Relaxed structures from a DFT study of the etch step (*Si)2(*SiH)SnH + H2O2(g) → (*Si)(*SiH)SnH(OH) + *Si(OH) (H2O2 breaking the Sn-Si back bond; Sn in place of the reacting Si atom) on Si(100)-(2×1), with one H on each dimer atom

They can include metastable forms, forms that only their symmetry keeps from distorting, and reference structures, such as a clean host or a free molecule. Many lattices were held, and may come from another functional. Learned potentials proposed many of the starting structures, and made any amorphous part.

A slab (26 H, 2 O, 55 Si and 1 Sn atoms), relaxed in r2SCAN+rVV10 with the first 32 atoms held:
84
Lattice="10.8715 0 0 0 10.8715 0 0 0 25" pbc="T T F"
H 0.806 0.806 6.005
H 6.239 0.804 6
H 1.912 1.912 6.005
H 7.35 1.914 6
H 3.524 3.524 6.005
H 8.957 3.522 6
H 4.63 4.63 6.005
H 10.068 4.632 6
H 0.804 6.239 6
H 6.242 6.242 6.005
H 7.348 7.348 6.005
H 1.914 7.35 6
H 3.522 8.957 6
H 8.959 8.959 6.005
H 4.632 10.068 6
H 10.066 10.066 6.005
Si 0 0 6.928
Si 5.436 0 6.928
Si 2.718 2.718 6.928
Si 8.154 2.718 6.928
Si 0 5.436 6.928
Si 5.436 5.436 6.928
Si 2.718 8.154 6.928
Si 8.154 8.154 6.928
Si 4.077 1.359 8.287
Si 9.513 1.359 8.287
Si 1.359 4.077 8.287
Si 6.795 4.077 8.287
Si 4.077 6.795 8.287
Si 9.513 6.795 8.287
Si 1.359 9.513 8.287
Si 6.795 9.513 8.287
Si 8.147 0.009 9.649
Si 5.452 2.692 9.634
Si 8.171 5.416 9.615
Si 2.693 5.467 9.641
Si 0.014 8.138 9.636
Si 5.4 8.178 9.647
Si 2.72 0.01 9.662
Si 0.005 2.717 9.651
Si 4.087 4.089 10.907
Si 6.811 6.796 10.897
Si 9.581 9.555 10.941
Si 1.337 1.348 11.017
Si 9.496 4.058 11.017
Si 6.777 1.344 11.06
Si 1.354 6.809 11.071
Si 4.038 9.513 11.079
Si 5.509 5.379 12.21
Si 8.165 8.185 12.183
Si 2.744 2.789 12.29
Si 8.194 2.666 12.421
Si 10.798 5.463 12.404
Si 0.18 10.688 12.377
Si 5.395 0.002 12.469
Si 2.68 8.17 12.5
Si 9.551 1.137 13.599
Si 1.165 3.904 13.643
Si 4.268 6.782 13.579
Si 6.816 4.098 13.69
Si 9.425 6.909 13.681
Si 6.868 9.454 13.672
Si 3.977 1.438 13.757
Si 1.564 9.287 14.292
Si 0.348 2.097 14.86
Si 7.683 5.93 14.895
Si 6.006 7.656 14.874
Si 8.604 10.354 14.925
Si 2.173 0.576 15.021
Si 5.22 2.99 15.009
Si 10.278 8.655 15.011
O 1.759 4.766 15.076
Sn 3.843 5.157 15.47
O 2.475 8.377 15.462
H 1.224 4.526 15.848
H 10.867 2.68 16.204
H 5.783 2.455 16.283
H 8.065 5.573 16.297
H 5.572 7.99 16.264
H 8.191 10.801 16.289
H 10.362 8.162 16.426
H 2.339 8.658 16.374
H 2.603 0.531 16.46
H 3.564 5.672 17.087

A slab (26 H, 2 O, 55 Si and 1 Sn atoms), relaxed in r2SCAN+rVV10 with the first 32 atoms held:
84
Lattice="10.8715 0 0 0 10.8715 0 0 0 25" pbc="T T F"
H 0.806 0.806 6.005
H 6.239 0.804 6
H 1.912 1.912 6.005
H 7.35 1.914 6
H 3.524 3.524 6.005
H 8.957 3.522 6
H 4.63 4.63 6.005
H 10.068 4.632 6
H 0.804 6.239 6
H 6.242 6.242 6.005
H 7.348 7.348 6.005
H 1.914 7.35 6
H 3.522 8.957 6
H 8.959 8.959 6.005
H 4.632 10.068 6
H 10.066 10.066 6.005
Si 0 0 6.928
Si 5.436 0 6.928
Si 2.718 2.718 6.928
Si 8.154 2.718 6.928
Si 0 5.436 6.928
Si 5.436 5.436 6.928
Si 2.718 8.154 6.928
Si 8.154 8.154 6.928
Si 4.077 1.359 8.287
Si 9.513 1.359 8.287
Si 1.359 4.077 8.287
Si 6.795 4.077 8.287
Si 4.077 6.795 8.287
Si 9.513 6.795 8.287
Si 1.359 9.513 8.287
Si 6.795 9.513 8.287
Si 2.729 0.007 9.621
Si 8.127 0.025 9.637
Si 10.857 2.742 9.643
Si 2.702 5.448 9.641
Si 0.035 8.114 9.635
Si 5.428 8.152 9.637
Si 5.454 2.705 9.651
Si 8.151 5.422 9.67
Si 1.368 1.375 10.94
Si 4.064 4.076 10.946
Si 9.512 9.495 10.881
Si 6.73 6.757 11.001
Si 4.105 9.553 10.987
Si 6.799 1.372 11.077
Si 9.523 4.078 11.074
Si 1.377 6.776 11.079
Si 8.175 8.13 12.209
Si 10.855 10.863 12.194
Si 2.755 2.707 12.291
Si 5.321 5.404 12.389
Si 2.733 8.248 12.356
Si 5.439 10.855 12.44
Si 8.151 2.745 12.472
Si 0.024 5.408 12.5
Si 9.558 1.253 13.673
Si 4.043 1.377 13.743
Si 9.456 6.854 13.71
Si 4.215 7.06 13.731
Si 6.95 9.487 13.662
Si 1.285 9.588 13.656
Si 1.334 3.852 13.772
Si 6.704 4.107 13.784
Si 2.219 0.442 14.932
Si 7.68 5.929 14.938
Si 6.105 7.737 14.913
Si 10.396 8.651 14.901
Si 8.699 10.36 14.917
Si 0.445 2.058 14.95
O 2.185 4.576 15.038
H 2.41 5.557 14.955
O 3.123 6.837 15.034
Si 5.297 2.791 15.127
H 3.544 6.76 15.907
H 6.183 1.906 15.955
H 0.052 2.484 16.324
H 8.053 5.61 16.348
H 5.642 8.107 16.288
H 10.797 8.285 16.292
H 8.307 10.731 16.307
H 2.563 10.855 16.308
Sn 3.623 4.065 16.769
H 2.768 2.538 17.004

A slab (26 H, 2 O, 55 Si and 1 Sn atoms), relaxed in r2SCAN+rVV10 with the first 32 atoms held:
84
Lattice="10.8715 0 0 0 10.8715 0 0 0 25" pbc="T T F"
H 0.806 0.806 6.005
H 6.239 0.804 6
H 1.912 1.912 6.005
H 7.35 1.914 6
H 3.524 3.524 6.005
H 8.957 3.522 6
H 4.63 4.63 6.005
H 10.068 4.632 6
H 0.804 6.239 6
H 6.242 6.242 6.005
H 7.348 7.348 6.005
H 1.914 7.35 6
H 3.522 8.957 6
H 8.959 8.959 6.005
H 4.632 10.068 6
H 10.066 10.066 6.005
Si 0 0 6.928
Si 5.436 0 6.928
Si 2.718 2.718 6.928
Si 8.154 2.718 6.928
Si 0 5.436 6.928
Si 5.436 5.436 6.928
Si 2.718 8.154 6.928
Si 8.154 8.154 6.928
Si 4.077 1.359 8.287
Si 9.513 1.359 8.287
Si 1.359 4.077 8.287
Si 6.795 4.077 8.287
Si 4.077 6.795 8.287
Si 9.513 6.795 8.287
Si 1.359 9.513 8.287
Si 6.795 9.513 8.287
Si 8.128 0.025 9.641
Si 5.453 2.701 9.647
Si 10.856 2.739 9.642
Si 8.174 5.413 9.639
Si 2.695 5.457 9.645
Si 0.027 8.126 9.642
Si 5.416 8.17 9.642
Si 2.739 10.853 9.638
Si 1.37 1.364 10.925
Si 4.069 4.08 10.932
Si 6.792 6.785 10.924
Si 9.514 9.509 10.906
Si 6.792 1.365 11.08
Si 9.514 4.078 11.068
Si 1.359 6.787 11.087
Si 4.076 9.514 11.063
Si 10.868 0 12.219
Si 8.155 8.155 12.224
Si 2.714 2.728 12.261
Si 5.429 5.433 12.254
Si 8.163 2.724 12.471
Si 10.857 5.432 12.483
Si 2.716 8.169 12.467
Si 5.429 10.867 12.466
Si 9.579 1.271 13.708
Si 4.008 1.418 13.725
Si 1.348 3.952 13.734
Si 6.738 4.147 13.726
Si 4.197 6.805 13.711
Si 9.426 6.868 13.721
Si 6.883 9.456 13.702
Si 1.284 9.596 13.709
Si 2.204 0.502 14.942
Si 7.638 5.953 14.95
Si 5.975 7.691 14.932
Si 10.354 8.678 14.913
Si 8.652 10.375 14.926
Si 0.467 2.17 14.956
Si 5.078 3.079 14.992
Sn 3.228 4.93 15.17
H 2.578 0.105 16.332
H 0.093 2.542 16.349
H 5.558 2.599 16.32
H 5.582 8.07 16.322
H 10.727 8.32 16.322
H 8.279 10.745 16.323
O 0 5.452 16.384
H 7.994 5.595 16.352
H 10.658 6.383 16.56
H 2.883 5.371 16.806
H 1.338 4.994 17.629
O 0.367 4.996 17.712

A slab (26 H, 2 O, 55 Si and 1 Sn atoms), relaxed in r2SCAN+rVV10 with the first 32 atoms held:
84
Lattice="10.8715 0 0 0 10.8715 0 0 0 25" pbc="T T F"
H 0.806 0.806 6.005
H 6.239 0.804 6
H 1.912 1.912 6.005
H 7.35 1.914 6
H 3.524 3.524 6.005
H 8.957 3.522 6
H 4.63 4.63 6.005
H 10.068 4.632 6
H 0.804 6.239 6
H 6.242 6.242 6.005
H 7.348 7.348 6.005
H 1.914 7.35 6
H 3.522 8.957 6
H 8.959 8.959 6.005
H 4.632 10.068 6
H 10.066 10.066 6.005
Si 0 0 6.928
Si 5.436 0 6.928
Si 2.718 2.718 6.928
Si 8.154 2.718 6.928
Si 0 5.436 6.928
Si 5.436 5.436 6.928
Si 2.718 8.154 6.928
Si 8.154 8.154 6.928
Si 4.077 1.359 8.287
Si 9.513 1.359 8.287
Si 1.359 4.077 8.287
Si 6.795 4.077 8.287
Si 4.077 6.795 8.287
Si 9.513 6.795 8.287
Si 1.359 9.513 8.287
Si 6.795 9.513 8.287
Si 8.128 0.025 9.641
Si 5.452 2.702 9.647
Si 10.856 2.738 9.642
Si 8.172 5.414 9.639
Si 2.696 5.458 9.645
Si 0.029 8.126 9.641
Si 5.415 8.169 9.642
Si 2.74 10.851 9.639
Si 1.37 1.363 10.924
Si 4.072 4.083 10.932
Si 6.786 6.781 10.926
Si 9.514 9.509 10.904
Si 6.789 1.362 11.079
Si 9.511 4.076 11.065
Si 1.365 6.794 11.089
Si 4.074 9.508 11.068
Si 10.867 -0.001 12.219
Si 8.155 8.152 12.217
Si 2.719 2.726 12.256
Si 5.421 5.439 12.264
Si 8.156 2.724 12.468
Si 10.86 5.432 12.468
Si 2.723 8.164 12.486
Si 5.428 10.863 12.467
Si 9.571 1.272 13.702
Si 4.009 1.419 13.725
Si 1.363 3.966 13.719
Si 6.73 4.143 13.727
Si 4.191 6.793 13.743
Si 9.431 6.865 13.709
Si 6.883 9.447 13.701
Si 1.284 9.6 13.716
Si 2.197 0.517 14.939
Si 0.464 2.186 14.929
Si 7.65 5.946 14.939
Si 5.984 7.683 14.942
Si 10.345 8.671 14.906
Si 8.65 10.375 14.922
Si 5.064 3.085 14.997
Sn 3.213 4.937 15.216
H 2.555 0.16 16.345
H 0.087 2.568 16.323
H 5.559 2.586 16.314
H 8.038 5.577 16.333
H 5.629 8.065 16.338
O 2.676 8.163 16.326
H 10.705 8.301 16.318
H 8.28 10.742 16.321
H 1.724 8.283 16.483
H 2.76 5.282 16.828
O 3.161 8.035 17.69
H 3.63 8.878 17.781

A slab (26 H, 2 O, 55 Si and 1 Sn atoms), relaxed in r2SCAN+rVV10 with the first 32 atoms held:
84
Lattice="10.8715 0 0 0 10.8715 0 0 0 25" pbc="T T F"
H 0.806 0.806 6.005
H 6.239 0.804 6
H 1.912 1.912 6.005
H 7.35 1.914 6
H 3.524 3.524 6.005
H 8.957 3.522 6
H 4.63 4.63 6.005
H 10.068 4.632 6
H 0.804 6.239 6
H 6.242 6.242 6.005
H 7.348 7.348 6.005
H 1.914 7.35 6
H 3.522 8.957 6
H 8.959 8.959 6.005
H 4.632 10.068 6
H 10.066 10.066 6.005
Si 0 0 6.928
Si 5.436 0 6.928
Si 2.718 2.718 6.928
Si 8.154 2.718 6.928
Si 0 5.436 6.928
Si 5.436 5.436 6.928
Si 2.718 8.154 6.928
Si 8.154 8.154 6.928
Si 4.077 1.359 8.287
Si 9.513 1.359 8.287
Si 1.359 4.077 8.287
Si 6.795 4.077 8.287
Si 4.077 6.795 8.287
Si 9.513 6.795 8.287
Si 1.359 9.513 8.287
Si 6.795 9.513 8.287
Si 8.128 0.024 9.638
Si 5.45 2.703 9.645
Si 10.858 2.742 9.64
Si 8.175 5.417 9.638
Si 2.695 5.458 9.648
Si 0.029 8.125 9.645
Si 5.414 8.166 9.642
Si 2.738 10.849 9.638
Si 1.372 1.366 10.922
Si 4.072 4.084 10.935
Si 6.789 6.782 10.926
Si 9.512 9.509 10.905
Si 6.79 1.364 11.072
Si 9.53 4.096 11.063
Si 1.364 6.792 11.097
Si 4.059 9.493 11.063
Si 10.863 0.008 12.213
Si 8.154 8.154 12.223
Si 2.721 2.724 12.261
Si 5.425 5.439 12.264
Si 8.169 2.744 12.436
Si 5.415 10.85 12.437
Si 10.87 5.446 12.502
Si 2.711 8.155 12.506
Si 9.565 1.299 13.675
Si 4.019 1.397 13.707
Si 1.383 3.963 13.746
Si 6.753 4.141 13.707
Si 9.43 6.891 13.738
Si 6.857 9.453 13.68
Si 1.253 9.6 13.719
Si 4.195 6.776 13.758
Si 2.2 0.511 14.926
Si 0.46 2.177 14.929
Si 7.644 5.948 14.941
Si 5.981 7.691 14.943
Si 10.279 8.747 14.927
Si 8.593 10.433 14.881
Si 5.131 3.022 14.964
Sn 3.294 4.863 15.227
O 1.444 6.903 15.882
H 2.557 0.117 16.326
H 0.081 2.546 16.327
H 5.641 2.512 16.271
H 8.028 5.574 16.336
H 5.616 8.076 16.338
H 8.214 10.815 16.274
H 10.538 8.539 16.385
H 1.846 8.674 16.405
H 0.958 6.515 16.628
O 2.316 7.835 16.569
H 3.024 5.058 16.912

A slab (26 H, 2 O, 55 Si and 1 Sn atoms), relaxed in r2SCAN+rVV10 with the first 32 atoms held:
84
Lattice="10.8715 0 0 0 10.8715 0 0 0 25" pbc="T T F"
H 0.806 0.806 6.005
H 6.239 0.804 6
H 1.912 1.912 6.005
H 7.35 1.914 6
H 3.524 3.524 6.005
H 8.957 3.522 6
H 4.63 4.63 6.005
H 10.068 4.632 6
H 0.804 6.239 6
H 6.242 6.242 6.005
H 7.348 7.348 6.005
H 1.914 7.35 6
H 3.522 8.957 6
H 8.959 8.959 6.005
H 4.632 10.068 6
H 10.066 10.066 6.005
Si 0 0 6.928
Si 5.436 0 6.928
Si 2.718 2.718 6.928
Si 8.154 2.718 6.928
Si 0 5.436 6.928
Si 5.436 5.436 6.928
Si 2.718 8.154 6.928
Si 8.154 8.154 6.928
Si 4.077 1.359 8.287
Si 9.513 1.359 8.287
Si 1.359 4.077 8.287
Si 6.795 4.077 8.287
Si 4.077 6.795 8.287
Si 9.513 6.795 8.287
Si 1.359 9.513 8.287
Si 6.795 9.513 8.287
Si 8.129 0.024 9.64
Si 5.452 2.701 9.647
Si 10.855 2.739 9.642
Si 8.174 5.414 9.639
Si 2.695 5.457 9.644
Si 0.027 8.125 9.641
Si 5.416 8.17 9.642
Si 2.74 10.854 9.638
Si 1.371 1.366 10.924
Si 4.068 4.08 10.932
Si 6.792 6.785 10.924
Si 9.513 9.507 10.904
Si 6.792 1.364 11.078
Si 9.514 4.079 11.068
Si 1.361 6.788 11.088
Si 4.077 9.515 11.065
Si 8.157 8.152 12.225
Si 10.869 10.87 12.214
Si 2.713 2.729 12.263
Si 5.426 5.435 12.252
Si 8.162 2.723 12.468
Si 10.86 5.43 12.483
Si 2.72 8.166 12.468
Si 5.43 10.87 12.468
Si 9.579 1.27 13.701
Si 4.01 1.424 13.728
Si 1.358 3.959 13.74
Si 6.727 4.139 13.722
Si 4.188 6.792 13.715
Si 9.438 6.872 13.724
Si 6.887 9.457 13.703
Si 1.284 9.595 13.704
Si 2.208 0.499 14.936
Si 0.472 2.165 14.946
Si 7.628 5.958 14.921
Si 5.965 7.697 14.929
Si 10.36 8.677 14.915
Si 8.658 10.375 14.924
Si 5.06 3.095 15.001
Sn 3.208 4.947 15.211
H 2.573 0.103 16.329
H 0.089 2.515 16.342
H 5.561 2.604 16.318
H 7.99 5.586 16.33
H 5.589 8.059 16.327
H 10.744 8.356 16.328
H 8.286 10.75 16.32
O 10.844 5.385 16.443
H 9.886 5.22 16.46
H 2.826 5.413 16.812
H 0.219 6.956 17.453
O 0.151 6.028 17.732

A slab (26 H, 2 O, 55 Si and 1 Sn atoms), relaxed in r2SCAN+rVV10 with the first 32 atoms held:
84
Lattice="10.8715 0 0 0 10.8715 0 0 0 25" pbc="T T F"
H 0.806 0.806 6.005
H 6.239 0.804 6
H 1.912 1.912 6.005
H 7.35 1.914 6
H 3.524 3.524 6.005
H 8.957 3.522 6
H 4.63 4.63 6.005
H 10.068 4.632 6
H 0.804 6.239 6
H 6.242 6.242 6.005
H 7.348 7.348 6.005
H 1.914 7.35 6
H 3.522 8.957 6
H 8.959 8.959 6.005
H 4.632 10.068 6
H 10.066 10.066 6.005
Si 0 0 6.928
Si 5.436 0 6.928
Si 2.718 2.718 6.928
Si 8.154 2.718 6.928
Si 0 5.436 6.928
Si 5.436 5.436 6.928
Si 2.718 8.154 6.928
Si 8.154 8.154 6.928
Si 4.077 1.359 8.287
Si 9.513 1.359 8.287
Si 1.359 4.077 8.287
Si 6.795 4.077 8.287
Si 4.077 6.795 8.287
Si 9.513 6.795 8.287
Si 1.359 9.513 8.287
Si 6.795 9.513 8.287
Si 2.727 0.014 9.617
Si 8.129 0.023 9.635
Si 5.447 2.705 9.649
Si 10.855 2.745 9.65
Si 2.697 5.451 9.645
Si 0.032 8.111 9.636
Si 5.429 8.153 9.632
Si 8.168 5.415 9.673
Si 1.367 1.378 10.941
Si 4.055 4.068 10.948
Si 9.507 9.488 10.883
Si 6.742 6.756 10.98
Si 4.103 9.559 10.973
Si 6.801 1.376 11.068
Si 9.55 4.091 11.106
Si 1.377 6.787 11.089
Si 8.171 8.119 12.213
Si 10.849 10.86 12.189
Si 2.735 2.712 12.307
Si 5.322 5.426 12.348
Si 2.743 8.26 12.346
Si 5.46 10.834 12.423
Si 8.151 2.742 12.47
Si 0.059 5.425 12.555
Si 9.536 1.235 13.665
Si 4.039 1.336 13.705
Si 9.444 6.853 13.73
Si 4.129 6.98 13.722
Si 6.913 9.434 13.676
Si 1.273 9.576 13.651
Si 6.711 4.147 13.751
Si 1.42 3.91 13.851
O 2.954 6.536 14.799
Si 2.201 0.444 14.909
Si 0.427 2.083 14.902
Si 5.999 7.706 14.938
Si 10.384 8.653 14.911
Si 8.668 10.343 14.916
Si 5.248 2.84 15.04
Si 7.643 5.952 14.957
H 3.194 6.517 15.769
Sn 3.098 3.999 15.902
H 5.932 2.144 16.17
H 2.557 0.041 16.303
H 0.036 2.418 16.304
H 5.618 8.129 16.318
H 10.791 8.298 16.303
H 8.28 10.734 16.303
H 8.019 5.589 16.355
O 3.59 5.642 17.029
H 2.404 3.08 17.202
H 3.149 5.635 17.884

A slab (26 H, 2 O, 55 Si and 1 Sn atoms), relaxed in r2SCAN+rVV10 with the first 32 atoms held:
84
Lattice="10.8715 0 0 0 10.8715 0 0 0 25" pbc="T T F"
H 0.806 0.806 6.005
H 6.239 0.804 6
H 1.912 1.912 6.005
H 7.35 1.914 6
H 3.524 3.524 6.005
H 8.957 3.522 6
H 4.63 4.63 6.005
H 10.068 4.632 6
H 0.804 6.239 6
H 6.242 6.242 6.005
H 7.348 7.348 6.005
H 1.914 7.35 6
H 3.522 8.957 6
H 8.959 8.959 6.005
H 4.632 10.068 6
H 10.066 10.066 6.005
Si 0 0 6.928
Si 5.436 0 6.928
Si 2.718 2.718 6.928
Si 8.154 2.718 6.928
Si 0 5.436 6.928
Si 5.436 5.436 6.928
Si 2.718 8.154 6.928
Si 8.154 8.154 6.928
Si 4.077 1.359 8.287
Si 9.513 1.359 8.287
Si 1.359 4.077 8.287
Si 6.795 4.077 8.287
Si 4.077 6.795 8.287
Si 9.513 6.795 8.287
Si 1.359 9.513 8.287
Si 6.795 9.513 8.287
Si 2.727 0.013 9.622
Si 8.127 0.024 9.636
Si 5.447 2.702 9.648
Si 10.858 2.742 9.649
Si 2.698 5.451 9.645
Si 0.031 8.112 9.637
Si 5.427 8.158 9.633
Si 8.171 5.414 9.667
Si 1.371 1.381 10.947
Si 4.05 4.062 10.943
Si 9.508 9.491 10.882
Si 6.752 6.762 10.967
Si 4.105 9.563 10.988
Si 6.796 1.373 11.071
Si 9.543 4.083 11.099
Si 1.374 6.782 11.09
Si 8.169 8.126 12.212
Si 10.85 10.861 12.188
Si 2.73 2.721 12.318
Si 5.346 5.414 12.317
Si 2.738 8.258 12.356
Si 5.45 10.85 12.444
Si 8.149 2.737 12.468
Si 0.05 5.411 12.548
Si 9.538 1.237 13.664
Si 4.036 1.367 13.733
Si 6.714 4.147 13.747
Si 9.446 6.857 13.722
Si 4.178 6.968 13.681
Si 6.912 9.442 13.68
Si 1.276 9.589 13.662
Si 1.415 3.909 13.87
H 2.197 6.4 14.633
Si 2.196 0.457 14.927
Si 0.415 2.085 14.919
O 3.126 6.465 14.895
Si 6.012 7.7 14.933
Si 10.379 8.658 14.913
Si 8.666 10.351 14.918
Si 7.655 5.947 14.951
Si 5.224 2.905 15.058
Sn 3.072 4.036 16.005
H 5.919 2.203 16.178
H 2.542 0.031 16.313
H 0.001 2.417 16.312
H 8.026 5.585 16.349
H 5.585 8.096 16.307
H 10.787 8.292 16.301
H 8.284 10.737 16.306
H 2.405 2.792 17.018
H 3.368 6.261 17.054
O 3.179 5.399 17.44

A slab (26 H, 2 O, 55 Si and 1 Sn atoms), relaxed in r2SCAN+rVV10 with the first 32 atoms held:
84
Lattice="10.8715 0 0 0 10.8715 0 0 0 25" pbc="T T F"
H 0.806 0.806 6.005
H 6.239 0.804 6
H 1.912 1.912 6.005
H 7.35 1.914 6
H 3.524 3.524 6.005
H 8.957 3.522 6
H 4.63 4.63 6.005
H 10.068 4.632 6
H 0.804 6.239 6
H 6.242 6.242 6.005
H 7.348 7.348 6.005
H 1.914 7.35 6
H 3.522 8.957 6
H 8.959 8.959 6.005
H 4.632 10.068 6
H 10.066 10.066 6.005
Si 0 0 6.928
Si 5.436 0 6.928
Si 2.718 2.718 6.928
Si 8.154 2.718 6.928
Si 0 5.436 6.928
Si 5.436 5.436 6.928
Si 2.718 8.154 6.928
Si 8.154 8.154 6.928
Si 4.077 1.359 8.287
Si 9.513 1.359 8.287
Si 1.359 4.077 8.287
Si 6.795 4.077 8.287
Si 4.077 6.795 8.287
Si 9.513 6.795 8.287
Si 1.359 9.513 8.287
Si 6.795 9.513 8.287
Si 2.728 0.007 9.614
Si 8.131 0.024 9.637
Si 5.456 2.705 9.649
Si 10.852 2.745 9.646
Si 2.7 5.451 9.645
Si 0.029 8.12 9.638
Si 5.432 8.143 9.633
Si 8.158 5.417 9.676
Si 1.364 1.37 10.928
Si 4.063 4.071 10.943
Si 9.504 9.492 10.894
Si 6.734 6.751 10.999
Si 4.11 9.552 10.968
Si 6.812 1.379 11.073
Si 9.537 4.087 11.097
Si 1.372 6.788 11.083
Si 10.843 0.006 12.198
Si 8.173 8.116 12.221
Si 2.742 2.698 12.272
Si 2.732 8.272 12.347
Si 5.31 5.416 12.382
Si 5.473 10.821 12.407
Si 8.153 2.751 12.49
Si 0.052 5.411 12.53
Si 4.033 1.306 13.665
Si 9.58 1.282 13.704
Si 9.432 6.83 13.735
Si 4.132 7.014 13.742
Si 6.917 9.436 13.679
Si 1.261 9.59 13.659
Si 1.492 3.948 13.805
Si 6.693 4.123 13.793
H 2.043 6.613 14.553
Si 2.219 0.449 14.907
Si 0.508 2.147 14.924
O 2.945 6.574 14.91
Si 10.365 8.651 14.905
Si 8.675 10.367 14.913
Si 5.215 2.765 15.028
Si 7.624 5.947 14.983
Si 5.998 7.712 14.967
Sn 3.315 4.365 15.773
H 5.865 2.092 16.19
H 2.597 0.043 16.293
H 0.142 2.489 16.332
H 5.648 8.226 16.322
H 10.784 8.302 16.297
H 8.289 10.723 16.31
O 4.846 5.57 16.432
H 8.027 5.609 16.376
H 4.528 6.269 17.017
H 2.386 4.219 17.22

A slab (26 H, 2 O, 55 Si and 1 Sn atoms), relaxed in r2SCAN+rVV10 with the first 32 atoms held:
84
Lattice="10.8715 0 0 0 10.8715 0 0 0 25" pbc="T T F"
H 0.806 0.806 6.006
H 6.239 0.804 6
H 1.912 1.912 6.006
H 7.35 1.914 6
H 3.524 3.524 6.006
H 8.957 3.522 6
H 4.63 4.63 6.006
H 10.068 4.632 6
H 0.804 6.239 6
H 6.242 6.242 6.006
H 7.348 7.348 6.006
H 1.914 7.35 6
H 3.522 8.957 6
H 8.959 8.959 6.006
H 4.632 10.068 6
H 10.066 10.066 6.006
Si 0 0 6.928
Si 5.436 0 6.928
Si 2.718 2.718 6.928
Si 8.154 2.718 6.928
Si 0 5.436 6.928
Si 5.436 5.436 6.928
Si 2.718 8.154 6.928
Si 8.154 8.154 6.928
Si 4.077 1.359 8.287
Si 9.513 1.359 8.287
Si 1.359 4.077 8.287
Si 6.795 4.077 8.287
Si 4.077 6.795 8.287
Si 9.513 6.795 8.287
Si 1.359 9.513 8.287
Si 6.795 9.513 8.287
Si 2.726 0.014 9.614
Si 8.127 0.026 9.638
Si 10.856 2.744 9.645
Si 2.7 5.449 9.642
Si 0.034 8.112 9.637
Si 5.431 8.149 9.635
Si 5.455 2.703 9.652
Si 8.155 5.419 9.678
Si 1.365 1.375 10.939
Si 4.059 4.071 10.945
Si 9.502 9.484 10.882
Si 6.724 6.75 11.007
Si 4.118 9.574 10.967
Si 6.805 1.376 11.08
Si 9.538 4.081 11.089
Si 1.378 6.778 11.085
Si 8.166 8.122 12.217
Si 10.84 10.865 12.185
Si 2.755 2.7 12.293
Si 2.75 8.271 12.321
Si 5.308 5.396 12.393
Si 5.449 10.851 12.44
Si 8.148 2.756 12.477
Si 0.045 5.407 12.532
Si 1.283 9.595 13.639
Si 9.542 1.245 13.674
Si 4.056 1.374 13.736
Si 9.44 6.84 13.719
Si 4.182 7.046 13.717
Si 6.924 9.454 13.679
Si 1.364 3.837 13.807
Si 6.688 4.103 13.798
Si 2.225 0.439 14.923
Si 0.434 2.041 14.949
H 2.294 7.372 14.933
Si 6.048 7.716 14.947
Si 10.383 8.649 14.889
Si 8.678 10.352 14.917
Si 7.652 5.929 14.956
O 3.033 6.745 14.954
O 2.258 4.45 15.098
H 2.559 5.424 15.055
Si 5.327 2.746 15.154
H 6.256 1.789 15.845
H 0.058 2.458 16.331
H 5.623 8.126 16.316
H 10.813 8.287 16.276
H 8.315 10.718 16.315
H 2.563 10.845 16.299
H 8.039 5.601 16.359
Sn 3.465 3.598 16.867
H 4.178 5.222 16.973

A slab (26 H, 2 O, 55 Si and 1 Sn atoms), relaxed in r2SCAN+rVV10 with the first 32 atoms held:
84
Lattice="10.8715 0 0 0 10.8715 0 0 0 25" pbc="T T F"
H 0.806 0.806 6.005
H 6.239 0.804 6
H 1.912 1.912 6.005
H 7.35 1.914 6
H 3.524 3.524 6.005
H 8.957 3.522 6
H 4.63 4.63 6.005
H 10.068 4.632 6
H 0.804 6.239 6
H 6.242 6.242 6.005
H 7.348 7.348 6.005
H 1.914 7.35 6
H 3.522 8.957 6
H 8.959 8.959 6.005
H 4.632 10.068 6
H 10.066 10.066 6.005
Si 0 0 6.928
Si 5.436 0 6.928
Si 2.718 2.718 6.928
Si 8.154 2.718 6.928
Si 0 5.436 6.928
Si 5.436 5.436 6.928
Si 2.718 8.154 6.928
Si 8.154 8.154 6.928
Si 4.077 1.359 8.287
Si 9.513 1.359 8.287
Si 1.359 4.077 8.287
Si 6.795 4.077 8.287
Si 4.077 6.795 8.287
Si 9.513 6.795 8.287
Si 1.359 9.513 8.287
Si 6.795 9.513 8.287
Si 8.128 0.027 9.636
Si 0.002 2.727 9.637
Si 8.145 5.426 9.62
Si 2.706 5.451 9.641
Si 0.04 8.118 9.635
Si 5.411 8.169 9.643
Si 2.732 0.003 9.671
Si 5.448 2.7 9.652
Si 4.076 4.089 10.949
Si 6.778 6.786 10.938
Si 9.53 9.512 10.879
Si 1.397 1.426 11.002
Si 9.472 4.05 10.984
Si 6.782 1.355 11.077
Si 1.379 6.777 11.079
Si 4.076 9.502 11.074
Si 8.162 8.169 12.193
Si 0.023 10.85 12.207
Si 5.447 5.399 12.291
Si 8.171 2.715 12.439
Si 2.751 2.831 12.394
Si 10.777 5.42 12.355
Si 5.41 0.002 12.472
Si 2.748 8.129 12.5
Si 9.538 1.203 13.662
Si 1.092 3.939 13.732
Si 6.777 4.109 13.743
Si 9.437 6.865 13.656
Si 6.901 9.466 13.674
Si 1.299 9.569 13.706
Si 4.049 1.447 13.788
Si 4.304 6.82 13.772
Si 2.223 0.472 14.938
Si 0.417 2.048 14.914
H 2.597 5.741 14.948
Si 7.712 5.932 14.932
Si 10.376 8.627 14.899
Si 8.667 10.324 14.916
O 1.316 5.033 15.032
O 3.578 5.967 15.036
Si 6.097 7.708 14.953
Si 5.368 2.854 15.13
H 6.259 1.966 15.95
H 1.413 4.612 15.904
H 2.54 0.093 16.347
H 0.043 2.507 16.289
H 8.169 5.586 16.308
H 5.673 8.103 16.327
H 10.744 8.226 16.288
H 8.296 10.715 16.307
Sn 4.081 4.528 16.763
H 5.601 5.392 17.011
